reaction CCO* → CO* + C* on Ir(111) precovered with 3.9 CO per nm², 1.03 nm² surface supercell by harmonic transition-state theory on optB88-vdW//rev-vdW-DF2 (remark: the same calculation in rev-vdW-DF2 missed its lab check on clean surfaces' barriers) → log10 k_fwd (s⁻¹) at 200 °C 5.6, log10 k_fwd (s⁻¹) at 300 °C 6.8, log10 k_fwd (s⁻¹) at 400 °C 7.7, log10 of the backward rate constant in site⁻¹ s⁻¹ at 300 °C and unit coverages 2.5